First-principles data

compound; space group; method; remark; result; measured
arsenic(V) oxide (As2O5); P212121; DFT-r2SCAN; -; atomization energy per atom 4.06 eV/atom; cohesive energy 4.32 eV per atom
Ga2SnGeS6; Fdd2; LAK; -; formation energy per atom -0.63 eV/atom; -
cubic barium fluoride; Fm-3m; r2SCAN0; -; computed band gap Eg 9.89 eV; band gap 10.6 eV
PbCuAsS3; Pmn21; B3LYP; -; static dielectric constant 13.5; static permittivity 40 (seligmannite, 295 K, at 2 GHz)
Li2In2GeS6; Cc; DFT-PBEsol; -; formation energy per atom -0.77 eV/atom; -
ferrous metasilicate (FeSiO3); Pbca; PBE+U; -; "C33 108 GPa; C44 37.8 GPa; C66 49.2 GPa"; -
CuFeS2; I-42d; DFT-r2SCAN; the highest polar mode's; TO phonon wavenumber at the Brillouin zone centre 361 cm-1; -
CsCl-type cesium iodide; Pm-3m; DFT-r2SCAN; of the electrons alone, at long wavelengths; "index of refraction 1.76; n_max − n_min 0.000"; refractive index 1.8 (at 589 nm)